Relaxed structures from a DFT study of an ordered monolayer of the phosphonic acid C7H9O3P (R-PO(OH)2 → RPO3H* + H*, R = benzyl, H* on a surface anion) on bare monoclinic HfO2(001)

They can include metastable forms, forms that only their symmetry keeps from distorting, and reference structures, such as a clean host or a free molecule. Many lattices were held, and may come from another functional. Learned potentials proposed many of the starting structures, and made any amorphous part.

A slab (14 C, 18 H, 16 Hf, 38 O and 2 P atoms), relaxed in rev-vdW-DF2 with the first 12 atoms held:
88
Lattice="-5.0895 5.1842 0 -5.0895 -5.1842 0 0 0 36" pbc="T T F"
O -6.136 -1.498 1
O -6.136 3.686 1
O -8.889 1.035 1.263
O -3.799 1.035 1.263
Hf -7.373 -0.235 1.895
Hf -2.283 -0.235 1.895
Hf -4.983 -2.785 2.099
Hf -4.983 2.399 2.099
O -8.629 -1.515 2.667
O -3.539 -1.515 2.667
O -6.546 1.299 2.998
O -1.456 1.299 2.998
O -6.243 -1.221 3.574
O -6.243 3.963 3.574
O -4.218 -3.584 3.997
O -4.218 1.6 3.997
Hf -7.702 -2.376 4.465
Hf -2.613 -2.376 4.465
Hf -5.428 0.22 4.827
Hf -0.339 0.22 4.827
O -8.935 -1.009 5.292
O -3.845 -1.009 5.292
O -6.996 1.299 5.743
O -1.906 1.3 5.743
O -6.575 -1.339 6.159
O -1.485 -1.339 6.159
O -4.65 -4.213 6.678
O -4.65 0.971 6.678
Hf -8.104 -0.226 7.106
Hf -3.015 -0.226 7.106
Hf -5.87 -2.812 7.472
Hf -5.87 2.372 7.472
O -4.246 -1.62 7.941
O -4.246 3.564 7.94
O -7.426 1.32 8.369
O -2.337 1.319 8.37
O -6.988 -1.233 8.791
O -1.898 -1.233 8.791
O -5.088 -3.613 9.314
O -5.089 1.571 9.314
Hf -3.432 -2.455 9.729
Hf -3.432 2.729 9.729
Hf -6.204 0.143 10.16
Hf -1.115 0.143 10.16
O -4.585 -1.014 10.633
O -4.586 4.17 10.632
H -8.718 0.229 10.879
H -3.629 0.228 10.879
O -8.021 0.965 10.86
O -2.932 0.965 10.86
O -7.122 -1.791 11.334
O -2.033 -1.791 11.334
O -5.705 -3.892 11.953
O -5.705 1.292 11.953
H -4.808 -1.254 12.31
H -4.808 3.931 12.311
P -6.399 -2.622 12.459
P -6.4 2.562 12.459
O -5.325 -1.642 13.093
O -5.325 3.543 13.094
H -8.441 1.747 13.254
H -3.352 1.748 13.254
C -7.593 2.237 13.759
C -2.503 2.237 13.759
H -7.938 -1.95 14.083
H -2.85 -1.95 14.082
H -8.78 0.028 14.734
H -3.69 0.028 14.734
C -7.141 1.419 14.942
C -2.051 1.418 14.942
C -7.896 0.301 15.321
C -2.807 0.301 15.321
H -5.454 -2.513 15.454
H -5.454 2.673 15.453
C -6.043 -3.391 15.731
C -6.043 1.794 15.73
C -7.564 -0.43 16.463
C -2.476 -0.431 16.463
H -8.166 -1.297 16.749
H -3.078 -1.298 16.748
C -5.715 -4.12 16.875
C -5.713 1.065 16.874
C -6.469 -0.05 17.243
C -1.382 -0.051 17.244
H -4.855 -3.82 17.479
H -4.853 1.366 17.476
H -6.207 -0.622 18.136
H -1.12 -0.623 18.137

A slab (14 C, 18 H, 16 Hf, 38 O and 2 P atoms), relaxed in rev-vdW-DF2 with the first 12 atoms held:
88
Lattice="10.179 0 0 0 5.1842 0 0 0 36" pbc="T T F"
O 4.043 3.686 1
O 9.132 3.686 1
O 1.29 1.035 1.263
O 6.38 1.035 1.263
Hf 2.806 4.949 1.895
Hf 7.896 4.949 1.895
Hf 0.106 2.399 2.099
Hf 5.196 2.399 2.099
O 1.55 3.67 2.667
O 6.64 3.67 2.667
O 3.633 1.3 2.998
O 8.723 1.3 2.998
O 3.935 3.965 3.575
O 9.024 3.965 3.575
O 0.87 1.602 3.998
O 5.959 1.603 3.998
Hf 2.475 2.811 4.466
Hf 7.565 2.811 4.466
Hf 4.749 0.222 4.828
Hf 9.839 0.222 4.828
O 1.243 4.178 5.292
O 6.333 4.179 5.292
O 3.182 1.303 5.744
O 8.271 1.302 5.744
O 3.603 3.848 6.16
O 8.692 3.848 6.159
O 0.438 0.974 6.679
O 5.527 0.975 6.679
Hf 2.075 4.963 7.107
Hf 7.165 4.963 7.106
Hf 4.31 2.377 7.474
Hf 9.4 2.376 7.473
O 0.844 3.57 7.941
O 5.933 3.569 7.94
O 2.753 1.326 8.372
O 7.842 1.326 8.371
O 3.191 3.959 8.792
O 8.281 3.959 8.791
O 0.001 1.579 9.316
O 5.09 1.58 9.317
Hf 1.657 2.738 9.731
Hf 6.748 2.738 9.73
Hf 3.973 0.153 10.162
Hf 9.063 0.152 10.16
O 0.506 4.181 10.632
O 5.596 4.181 10.631
H 1.46 0.241 10.88
H 6.55 0.24 10.878
O 2.157 0.977 10.864
O 7.247 0.976 10.862
O 3.059 3.406 11.335
O 8.148 3.405 11.333
O 4.473 1.302 11.954
O 9.563 1.302 11.953
H 0.287 3.941 12.302
H 5.379 3.941 12.299
P 3.785 2.576 12.459
P 8.873 2.575 12.457
O 4.865 3.555 13.086
O 9.951 3.554 13.088
H 1.748 1.764 13.272
H 6.838 1.755 13.265
C 2.6 2.256 13.769
C 7.685 2.251 13.763
H 7.336 3.248 14.083
H 2.257 3.255 14.091
H 6.529 0.032 14.749
H 1.433 0.045 14.757
C 8.152 1.441 14.946
C 3.067 1.443 14.95
C 2.321 0.321 15.337
C 7.412 0.315 15.331
H 4.75 2.706 15.446
H 9.825 2.717 15.447
C 4.168 1.825 15.729
C 9.249 1.832 15.728
C 2.668 4.776 16.476
C 7.761 4.773 16.472
H 2.073 3.905 16.766
H 7.172 3.898 16.761
C 4.513 1.098 16.869
C 9.594 1.108 16.871
C 3.767 5.163 17.245
C 8.854 5.168 17.245
H 0.275 1.42 17.469
H 5.377 1.403 17.464
H 4.042 4.591 18.135
H 9.129 4.599 18.136

A slab (14 C, 18 H, 16 Hf, 38 O and 2 P atoms), relaxed in rev-vdW-DF2 with the first 12 atoms held:
88
Lattice="5.0895 0 0 0 10.3684 0 0 0 36" pbc="T T F"
O 4.043 3.686 1
O 4.043 8.87 1
O 1.29 1.035 1.263
O 1.29 6.219 1.263
Hf 2.806 4.949 1.895
Hf 2.806 10.133 1.895
Hf 0.106 2.399 2.099
Hf 0.106 7.583 2.099
O 1.55 3.67 2.667
O 1.55 8.854 2.667
O 3.633 1.3 2.998
O 3.633 6.484 2.998
O 3.937 3.966 3.573
O 3.938 9.15 3.571
O 0.867 1.605 4.004
O 0.866 6.789 4.005
Hf 2.48 2.806 4.462
Hf 2.48 7.99 4.461
Hf 4.749 0.217 4.829
Hf 4.749 5.402 4.831
O 1.251 4.181 5.281
O 1.251 9.365 5.281
O 3.18 1.299 5.744
O 3.18 6.484 5.745
O 3.61 9.026 6.149
O 3.61 3.842 6.153
O 0.428 0.95 6.695
O 0.426 6.133 6.701
Hf 2.076 4.945 7.101
Hf 2.079 10.133 7.097
Hf 4.319 2.378 7.473
Hf 4.314 7.563 7.473
O 0.871 3.529 7.91
O 0.865 8.718 7.91
O 2.75 1.315 8.373
O 2.745 6.498 8.373
O 3.197 3.961 8.792
O 3.197 9.148 8.78
O 5.052 1.63 9.342
O 5.036 6.826 9.353
Hf 1.674 2.689 9.73
Hf 1.67 7.879 9.718
Hf 3.871 0.211 10.161
Hf 3.862 5.395 10.167
O 0.534 4.257 10.604
O 0.536 9.434 10.627
O 2.178 1.03 10.845
H 1.193 5.016 10.837
O 2.152 6.213 10.838
H 1.192 10.181 10.879
O 3.087 3.516 11.349
O 3.088 8.689 11.32
O 4.539 1.438 11.983
O 4.492 6.597 12.006
P 3.637 2.572 12.489
P 3.601 7.754 12.482
H 1.804 6.666 12.577
H 1.835 1.461 12.659
H 0.065 4.257 13.095
O 2.387 1.995 13.293
O 2.309 7.206 13.251
H 0.405 8.772 13.487
H 4.059 9.823 13.55
C 4.436 3.661 13.683
C 4.417 8.794 13.719
H 3.638 4.366 13.99
C 0.036 3.068 14.892
H 1.395 4.744 15.016
H 3.917 1.284 15.066
H 0.621 6.865 15.143
C 4.133 8.335 15.129
H 2.492 9.72 15.422
C 4.759 1.849 15.471
C 1.092 3.792 15.465
C 4.876 7.296 15.702
C 3.087 8.912 15.862
C 0.36 1.353 16.581
C 1.775 3.307 16.579
H 0.06 0.392 17.009
H 2.605 3.882 16.999
C 4.572 6.831 16.982
C 1.415 2.076 17.136
C 2.791 8.458 17.147
H 0.069 6.016 17.413
C 3.528 7.411 17.708
H 1.97 8.912 17.706
H 1.962 1.684 17.997
H 3.29 7.05 18.711

A slab (14 C, 18 H, 16 Hf, 38 O and 2 P atoms), relaxed in rev-vdW-DF2 with the first 12 atoms held:
88
Lattice="10.179 0 0 0 5.1842 0 0 0 36" pbc="T T F"
O 4.043 3.686 1
O 9.132 3.686 1
O 1.29 1.035 1.263
O 6.38 1.035 1.263
Hf 2.806 4.949 1.895
Hf 7.896 4.949 1.895
Hf 0.106 2.399 2.099
Hf 5.196 2.399 2.099
O 1.55 3.67 2.667
O 6.64 3.67 2.667
O 3.633 1.3 2.998
O 8.723 1.3 2.998
O 3.929 3.962 3.576
O 9.027 3.969 3.585
O 0.858 1.615 4.011
O 5.957 1.613 3.996
Hf 2.457 2.833 4.476
Hf 7.572 2.804 4.466
Hf 4.747 0.227 4.807
Hf 9.834 0.228 4.842
O 6.353 4.204 5.248
O 1.241 4.203 5.313
O 3.191 1.315 5.72
O 8.248 1.287 5.752
O 8.699 3.825 6.19
O 3.586 3.869 6.17
O 0.412 0.985 6.7
O 5.516 0.961 6.669
Hf 2.075 5.008 7.146
Hf 7.164 4.968 7.066
Hf 4.27 2.364 7.427
Hf 9.43 2.387 7.546
O 5.941 3.532 7.822
O 0.838 3.621 7.979
O 2.633 1.492 8.258
O 7.876 1.237 8.414
O 8.29 3.902 8.854
O 3.224 4.082 8.863
O 5.042 1.542 9.3
O 0.049 1.616 9.414
Hf 6.657 2.745 9.609
Hf 1.734 2.78 9.751
Hf 9.035 0.15 10.124
Hf 4.162 0.074 10.375
O 0.518 4.207 10.644
O 5.801 4.19 10.582
H 1.546 0.3 10.848
O 2.251 1.024 10.866
O 7.818 1.708 10.949
O 3.241 3.463 11.449
H 7.658 1.794 11.933
O 8.349 4.658 11.939
O 4.601 1.32 12.035
H 0.185 3.456 12.075
P 3.933 2.595 12.58
O 9.957 3.025 12.915
P 8.569 3.768 13.179
H 5.991 3.168 13.322
O 4.998 3.472 13.305
H 1.962 1.536 13.351
O 7.465 2.748 13.403
C 2.657 2.258 13.813
H 2.097 3.201 13.927
H 4.262 0.086 14.375
H 9.717 0.24 14.42
H 7.965 0.454 14.494
C 8.765 4.883 14.589
C 3.168 1.786 15.154
C 3.967 0.641 15.267
H 0.006 2.695 15.488
C 8.726 4.227 15.948
H 2.216 3.394 16.242
C 2.821 2.487 16.316
C 9.527 3.116 16.253
C 4.4 0.201 16.518
H 5.01 4.482 16.586
H 7.265 0.433 16.716
C 7.884 4.744 16.939
C 9.487 2.537 17.521
C 3.248 2.043 17.569
C 4.039 0.898 17.674
H 10.116 1.67 17.74
C 7.839 4.162 18.208
H 2.961 2.602 18.463
C 8.641 3.058 18.503
H 4.371 0.547 18.655
H 7.177 4.581 18.97
H 8.606 2.6 19.494

A slab (14 C, 18 H, 24 Hf, 54 O and 2 P atoms), relaxed in rev-vdW-DF2 with the first 18 atoms held:
112
Lattice="-10.179 5.1842 0 -5.0895 -5.1842 0 0 0 36" pbc="T T F"
O -11.226 -1.498 1
O -6.136 -1.498 1
O -11.226 3.686 1
O -13.978 1.035 1.263
O -8.889 1.035 1.263
O -3.799 1.035 1.263
Hf -12.462 -0.235 1.895
Hf -7.373 -0.235 1.895
Hf -2.283 -0.235 1.895
Hf -4.983 -2.785 2.099
Hf -10.072 2.399 2.099
Hf -4.983 2.399 2.099
O -8.629 -1.515 2.667
O -3.539 -1.515 2.667
O -8.629 3.67 2.667
O -6.546 -3.885 2.998
O -11.635 1.299 2.998
O -6.546 1.299 2.998
O -11.334 -1.211 3.567
O -6.236 -1.213 3.56
O -11.328 3.96 3.569
O -4.223 -3.576 4.005
O -9.318 1.611 4.01
O -4.235 1.619 4.021
Hf -7.695 -2.374 4.448
Hf -2.605 -2.377 4.467
Hf -7.695 2.804 4.461
Hf -5.413 -4.981 4.827
Hf -10.536 0.228 4.828
Hf -5.43 0.212 4.837
O -8.93 -0.983 5.251
O -3.81 -0.967 5.251
O -8.917 4.175 5.285
O -7.002 -3.895 5.753
O -12.105 1.294 5.762
O -7.013 1.291 5.763
O -11.653 -1.36 6.138
O -6.575 -1.358 6.107
O -1.459 -1.356 6.156
O -4.651 -4.241 6.672
O -4.687 0.919 6.737
O -9.771 0.952 6.712
Hf -13.162 -0.209 7.099
Hf -8.126 -0.246 7.059
Hf -2.986 -0.22 7.083
Hf -5.884 -2.84 7.436
Hf -10.929 2.397 7.542
Hf -5.896 2.362 7.487
O -4.219 -1.666 7.807
O -9.317 -1.702 7.855
O -9.291 3.578 7.95
O -7.426 -3.881 8.413
O -7.466 1.267 8.419
O -12.476 1.29 8.455
O -6.993 -1.265 8.67
O -12.021 -1.231 8.724
O -1.895 -1.199 8.772
O -5.072 -3.578 9.265
O -10.124 1.686 9.391
O -5.228 1.672 9.462
Hf -3.491 -2.328 9.648
Hf -8.602 -2.412 9.74
Hf -8.425 2.781 9.744
Hf -6.325 0.046 10.031
Hf -11.251 0.151 10.151
Hf -1.204 0.294 10.188
O -4.61 -0.879 10.421
O -9.616 -0.863 10.477
O -9.663 4.297 10.591
H -3.709 0.291 10.843
O -3.027 1.05 10.887
O -7.768 1.158 11.079
O -13.022 1.355 11.077
O -7.143 -1.7 11.227
O -12.311 -1.376 11.232
H -14.205 -0.42 11.262
H -8.505 0.538 11.326
O -2.034 -1.563 11.356
O -5.703 -3.735 11.841
O -10.787 1.452 11.995
H -6.892 3.367 12.044
P -12.104 2.228 12.052
P -6.408 -2.472 12.455
O -5.515 -1.514 13.177
H -2.684 0.938 13.309
H -4.989 0.819 13.381
H -3.72 -2.611 13.513
C -7.638 -3.197 13.598
C -5.054 1.878 13.657
C -12.836 2.314 13.683
C -8.975 -2.539 13.784
H -7.202 1.82 13.875
C -6.303 2.439 13.95
H -12.793 1.288 14.093
C -9.083 -1.194 14.173
H -10.149 2.869 14.157
H -8.172 -0.594 14.276
C -11.485 -1.409 14.353
C -10.327 -0.632 14.455
H -7.088 -3.195 14.557
C -2.037 -1.861 14.626
H -12.462 -0.978 14.59
H -10.392 0.412 14.767
C -10.829 3.473 14.768
H -3.973 -1.166 15.273
C -2.892 -1.073 15.411
C -10.31 4.387 15.689
H -9.229 4.49 15.803
C -2.37 -0.169 16.336
C -0.988 -0.028 16.479
H -3.048 0.438 16.94
H -5.667 -4.504 17.202

A slab (14 C, 18 H, 24 Hf, 54 O and 2 P atoms), relaxed in rev-vdW-DF2 with the first 18 atoms held:
112
Lattice="-10.179 5.1842 0 -5.0895 -5.1842 0 0 0 36" pbc="T T F"
O -11.226 -1.498 1
O -6.136 -1.498 1
O -11.226 3.686 1
O -13.978 1.035 1.263
O -8.889 1.035 1.263
O -3.799 1.035 1.263
Hf -12.462 -0.235 1.895
Hf -7.373 -0.235 1.895
Hf -2.283 -0.235 1.895
Hf -4.983 -2.785 2.099
Hf -10.072 2.399 2.099
Hf -4.983 2.399 2.099
O -8.629 -1.515 2.667
O -3.539 -1.515 2.667
O -8.629 3.67 2.667
O -6.546 -3.885 2.998
O -11.635 1.299 2.998
O -6.546 1.299 2.998
O -11.319 -1.204 3.545
O -6.24 -1.232 3.573
O -11.327 3.969 3.564
O -4.214 -3.584 3.989
O -9.329 1.643 4.027
O -4.253 1.629 4.066
Hf -2.6 -2.379 4.448
Hf -7.682 2.81 4.443
Hf -7.703 -2.372 4.488
Hf -5.423 -4.964 4.828
Hf -10.515 0.221 4.814
Hf -5.445 0.181 4.856
O -8.874 -0.903 5.229
O -3.817 -1.007 5.272
O -8.907 4.189 5.272
O -12.07 1.315 5.732
O -7.006 -3.9 5.783
O -7.01 1.311 5.756
O -11.619 -1.339 6.079
O -1.45 -1.335 6.141
O -6.569 -1.365 6.156
O -4.615 -4.201 6.648
O -4.758 0.772 6.773
O -9.799 0.888 6.798
Hf -13.11 -0.153 7.037
Hf -3.018 -0.258 7.107
Hf -8.169 -0.312 7.151
Hf -5.89 2.344 7.394
Hf -5.85 -2.839 7.491
Hf -10.873 2.468 7.497
O -9.119 -2.033 7.586
O -4.173 -1.707 7.924
O -9.256 3.668 7.928
O -12.383 1.325 8.409
O -7.438 1.263 8.39
O -7.402 -3.964 8.49
O -11.963 -1.193 8.623
O -1.835 -1.277 8.731
O -6.862 -1.341 8.768
O -4.949 -3.65 9.278
O -5.224 1.771 9.36
O -10.127 1.939 9.474
O -9.239 -0.582 9.579
Hf -8.579 -2.455 9.658
Hf -3.429 -2.406 9.81
Hf -8.414 2.993 9.782
Hf -11.079 0.245 9.891
Hf -6.41 0.238 9.946
Hf -1.008 0.037 10.04
O -4.4 -0.517 10.273
O -9.528 4.356 10.665
O -12.595 1.28 10.969
O -7.054 -3.511 11.089
O -11.803 -1.47 11.125
O -7.791 1.349 11.052
H -4.079 -0.377 11.193
O -2.177 -1.207 11.325
H -8.52 0.784 11.428
O -6.755 -1.086 11.549
H -13.159 0.806 11.614
O -4.714 -2.705 11.747
O -9.457 -2.401 11.68
P -6.206 -2.477 11.949
H -11.895 3.36 11.923
O -10.179 0.068 12.015
P -10.572 -1.428 12.108
H -8.171 1.644 13.514
H -7.74 -2.77 13.722
C -6.64 -2.71 13.685
C -11.106 -1.922 13.774
H -5.849 2.175 13.842
H -10.551 2.179 13.886
C -8.452 2.64 13.861
H -6.231 -3.689 13.985
H -4.03 -1.978 14.132
C -9.794 2.945 14.081
C -7.454 3.603 14.068
C -6.117 -1.583 14.545
H -10.415 -1.433 14.482
C -12.915 -0.309 14.524
C -10.156 4.213 14.541
C -4.738 -1.345 14.674
H -1.028 -0.739 14.731
H -12.145 0.448 14.702
C -14.257 -0.01 14.77
H -8.086 -0.896 15.101
H -4.345 -4.208 15.156
C -7.01 -0.732 15.209
C -4.274 -0.293 15.465
H -3.199 -0.122 15.563
C -6.546 0.318 16.003
C -5.174 0.539 16.137
H -7.259 0.97 16.512
H -4.805 1.355 16.762
